| crystal | symmetry | functional | remark | result |
|---|---|---|---|---|
| Cu2Al2SeS3 | C2 | r2SCAN | signs depend on the cell's orientation | electro-optical coefficient r12 -0.08 pm/V; electro-optical coefficient r61 0.06 pm/V |
| chalcopyrite BeGeN2 | - | r2SCAN | signs depend on the cell's orientation | electro-optical coefficient r63 -0.13 pm/V; electro-optical coefficient r41 -0.04 pm/V |
| alpha-LiSiON | - | r2SCAN | signs depend on the cell's orientation | electro-optical coefficient r13 -0.22 pm/V; electro-optical coefficient r51 0.16 pm/V |
| Zn2GeSiN4 | P21 | r2SCAN | signs depend on the cell's orientation | electro-optical coefficient r43 0.19 pm/V; electro-optical coefficient r22 -0.16 pm/V; electro-optical coefficient r61 0.14 pm/V; electro-optical coefficient r12 -0.13 pm/V; electro-optical coefficient r41 -0.10 pm/V; electro-optical coefficient r63 -0.07 pm/V |